* HfTiMo2Si4 in Pm: r²SCAN (remark: doubtful) density of states within about 0.2 eV of the Fermi energy 0.266 states/eV per atom